DFT results

PbTiAs2O8 in C2/m
functional: r²SCAN
formation energy: -1.90 eV per atom

Ni4Au3In3 in P2/m
functional: PBEsol
formation energy: -0.08 eV per atom

GdAu2Pb in Fm-3m
functional: HSE06
formation energy: -0.59 eV per atom

Sc3IrO6 in R-3
functional: r²SCAN
formation energy: -3.06 eV per atom

La2PtBi2 in P63/mmc
functional: HSE06
remark: doubtful: it includes the strain energy of another functional's geometry
formation energy: -1.22 eV per atom

NbIrSi in Pnma
functional: rSCAN
remark: doubtful: it includes the strain energy of another functional's geometry
formation energy: -0.92 eV per atom

CsTl2NbSe4 in I-42m
functional: PET-OMAD-S (machine-learned potential)
formation energy: -0.72 eV per atom

Mg2LaTaO6 in C2/m
functional: MACE-MPA-0 (machine-learned potential)
formation energy: -3.01 eV per atom

PdCu2Zn2 in R-3m
functional: LDA
formation energy: -0.23 eV per atom

CaNi2Sb2 in I4/mmm
functional: HSE06
remark: doubtful: it includes the strain energy of another functional's geometry
formation energy: -0.57 eV per atom

Li2TlGaSe2Te2 in P1
functional: r²SCAN
remark: doubtful: it includes the strain energy of another functional's geometry
formation energy: -0.74 eV per atom

Cd5S4Te in I-4
functional: PBEsol
formation energy: -0.56 eV per atom

dimagnesium silicate in Cmc21
functional: HSE06
formation energy: -2.77 eV per atom
experimental value: Mg2SiO4 (Pnma): formation enthalpy = -2174 kJ/mol (298 K)

Sb4SeTe5 in Imm2
functional: HSE06
remark: doubtful: it includes the strain energy of another functional's geometry
formation energy: 0.06 eV per atom

KCdN3O6 in R3
functional: SevenNet-l3i5 (machine-learned potential)
formation energy: -0.67 eV per atom

MnAg3 in Pm-3m
functional: WC
remark: not the ground state
formation energy: 0.25 eV per atom